wurtzite MgS in P6_3mc, under biaxial strain of +1.6% in the (0001) plane by GW (G0W0@PBE) => calculated smallest direct gap 4.885 eV
In2NAs in R3m by DFT-PBEsol => volume 21 Å³ per atom
perovskite CaPdH3 in Pm-3m by DFT-PBEsol => formation energy -0.6 eV per atom
orthorhombic Au3Ag2In2Sn2 in Imm2, under biaxial strain of -0.75% in the (100) plane by DFT-PBE => longest distance from Au to its first shell of neighbours 2.906 Å, strain normal to the (100) plane 1.017 %
orthorhombic SrHfO3 in Imma by DFT-HSE06 => calculated band gap 5.6 eV; vs observed: SrHfO3 (cubic perovskite, Pm-3m): band gap 6.1 eV
trigonal ordered Mg0.5Zn0.5O in P3m1 by DFT-PBE => shear modulus (Hill average) 44.97 GPa, Young's modulus (Hill average) 120.2 GPa, elastic constant C11 190.7 GPa, elastic constant C12 100.4 GPa, elastic constant C13 87.81 GPa
orthorhombic Sn3HfF10 in Pmmm, external pressure of 12 GPa by DFT-PBE => electron effective mass 0.41 electron masses
rhombohedral ordered Sc0.5Ga0.5N in R-3m by DFT (LDA) => calculated smallest direct gap 1.149 eV
orthorhombic ordered In0.5Ga0.5S in I222 by SevenNet-l3i5 (machine-learned potential) => volume 24 Å³ per atom
tetragonal Ba2SrCaTi4O12 in I4/mmm, under biaxial strain of -2% in the (110) plane by PET-OMAD-S (machine-learned potential) => energy relative to the unstrained cell 11.08 meV/atom, mean in-plane stress, positive in tension -7.648 GPa
monoclinic Sn2OF2 in C2/m, under biaxial strain of +0.5% in the (001) plane by DFT (LDA) (remark: doubtful: the k-points may have missed a band edge, or a crossing of bands) => hole mass (harmonic mean over directions) 0.926 m_e
rock-salt CaSe in Fm-3m, external pressure of 0.5 GPa by PW91 => hole mass (harmonic mean over directions) 0.404 m_e
orthorhombic TiTaNbRu3 in Pmm2 by SevenNet-l3i5 (machine-learned potential) => volume 16 Å³ per atom
inverse spinel MgGa2O4 in Imma, -1.6% [010] uniaxial strain by DFT-r2SCAN => longest distance from Ga to its first shell of neighbours 2.003 Å, mean transverse strain 0.429 %
PbO, two-dimensional crystal by DFT-PBEsol => ionization energy 4.7 eV
Na4BaS2Br2 in P4/mmm by DFT-PBEsol => hole mass (harmonic mean over directions) 1.387 m_e